First-principles data

* rhombohedral Bi4SeS2 (R-3m), neutral Se vacancy, 28-atom supercell: PBEsol+D3(BJ) electronic density of states near the Fermi level (within about 0.4 eV) 0.284 states/eV per atom
* hexagonal PuCl3 (P63/m), neutral Pu vacancy, 24-atom supercell: GGA-PBEsol total spin magnetic moment of the cell 22 μ_B, largest on-site spin moment 4.308 μ_B
* TiNb2Mo6 (P-1): HISS electronic density of states near the Fermi level (within about 0.2 eV) 0.472 states/eV per atom
* Y4Co3NiSn2 (Cm): GGA-PBEsol net spin moment 0.18 μB/atom
* hexagonal LaBaTe2 (P63/mmc), neutral Te vacancy, 32-site supercell, all Δμ = 0 relative to the elemental phases: HSE (remark: doubtful: it includes the strain energy of another functional's geometry) E_form 4.46 eV
* tetragonal CoTa4P (I422), C replacing P, 1-in-4 replacement: GGA-PBEsol substitution energy 2.96 eV
* In4BiTe3 (I4/mmm), neutral Te-on-Bi antisite, 32-atom cell: GGA-PBEsol electronic density of states near the Fermi level (within about 0.4 eV) 0.376 states/eV per atom
* Ga4Al2N3P3 (R3), neutral Ga vacancy (next to 3 N and 1 P), 24-atom cell: vdW-DF calculated largest Eg near the Fermi energy 0.380 eV, calculated ε(lowest unoccupied) − ε(highest occupied) 0.000 eV
* LaAuZn2Ge (I4mm), (100) surface, 6.3 Å film: HSE electronic density of states near the Fermi level (within about 0.2 eV) 0.367 states/eV per atom
* Pb3O4 (Pbam): GGA-PBEsol calculated electronic band gap 0.90 eV; vs lab value: Pb3O4 (P42/mbc): band gap = 2.1 eV (diffuse reflectance spectroscopy)
* tetragonal GeP (I4mm), neutral H in an interstitial position, 32-atom supercell: mBEEF electronic density of states near the Fermi level (within about 0.4 eV) 0.237 states/eV per atom
* tetragonal MnRb2Cl5Br (I4mm): r²SCAN largest on-site spin moment 3.106 μ_B
* Cd2SSe (I212121), Sb substituting for S (site 1 of 2), 1 in 8: HSE (remark: doubtful) calculated largest Eg near the Fermi energy 0.333 eV, total spin magnetic moment of the cell 1 μ_B, largest on-site spin moment 0.427 μ_B
* Bi2AsSe (R-3m), (11-20) surface, 10.2 Å film: SOGGA electronic density of states near the Fermi level (within about 0.2 eV) 0.212 states/eV per atom
* tetragonal AlZn4Ti5 (P4/mmm): PET-OMat-S (machine-learned potential) atomic volume 15.7 A^3/atom
* (11-20) rhombohedral RuAg surface (R-3m), 5.4 Å thin film: r²SCAN electronic density of states near the Fermi level (within about 0.2 eV) 1.352 states/eV per atom
* W2C (Pbcn), P substituting for C, 1 in 8: r²SCAN lattice constant a 4.754 angstrom, lattice parameter b 6.123 angstrom, length of lattice vector c 5.321 angstrom, average distance from the dopant site to its 6 nearest neighbors 2.308 angstrom, relative variation of the volume per atom 3.749 %
* cubic GaYF6 (Fm-3m): HISS calculated direct band gap 10.20 eV
* rhombohedral Ge2MnSe4 (R-3m), Ta replacing Mn, 1-in-4 replacement: GGA-PBEsol electronic density of states near the Fermi level (within about 0.4 eV) 0.357 states/eV per atom, spin polarisation near the Fermi level 36.54 %, total spin magnetic moment of the cell 11.43 μ_B, largest on-site spin moment 4.109 μ_B
* monoclinic Cu2B2SSe3 (C2): TASK calculated largest Eg near the Fermi energy 2.044 eV, calculated ε(lowest unoccupied) − ε(highest occupied) 2.044 eV
* monoclinic HgAg2GeSSe3 (Cm): PET-MAD-S 1.6+D3(BJ) (machine-learned potential) (remark: without LO-TO splitting) highest optical phonon frequency at Γ 350 cm⁻¹
* tetragonal GaAg8 (I4/mmm), neutral Ag vacancy (next to 10 Ag and 2 Ga), 27-atom supercell: r²SCAN mean radial displacement of the defect's first coordination shell (positive outward) -0.045 angstrom, largest displacement of a host atom 0.108 angstrom
* orthorhombic Ti3PN (Cmcm): LDA calculated electronic band gap 0.00 eV
* hexagonal AlBa3N3 (P63/m), neutral Al interstitial, 42-atom supercell: GGA-PBEsol total spin magnetic moment of the cell 1 μ_B, largest on-site spin moment 0.022 μ_B
* rhombohedral Mo6CaS8 (R-3), I replacing S (next to 1 Ca and 3 Mo), dopant: I, 12.5%: r²SCAN electronic density of states near the Fermi level (within about 0.4 eV) 0.404 states/eV per atom
* (11-20) trigonal Zn2Cu2MgSr surface (P-3m1), 6.4 Å thin film: r²SCAN γ_surf 1.01 J/m^2
* Y2MnAsO8 (I-4m2), (100) surface, 7.1 Å film: PET-OMat-S (machine-learned potential) γ_surf 0.47 J/m^2
* monoclinic Nb2Zr4C3N3 (C2/m): r2SCAN+SOC electronic density of states near the Fermi level (within about 0.4 eV) 0.248 states/eV per atom
* monoclinic PbHgMg4Se4Te2 (Cm): DD-RSH-CAM calculated electronic band gap 1.98 eV
* trigonal HgCd2SeTe2 (P3m1), neutral Hg-on-Cd antisite defect (next to 3 Se and 1 Te), 36-site supercell, all Δμ = 0 relative to the elemental phases: TM (remark: doubtful: it includes the strain energy of another functional's geometry) E_form 0.72 eV
* (110) orthorhombic Sr2OTe surface (Cmcm), 16.2 Å thin film: HISS+SOC E_vac − E_CBM 2.27 eV
* rhombohedral Po3Bi2 (R-3m), 2D slab, 1 layer thick: HSE06+D3(BJ) E_vac − E_VBM 5.18 eV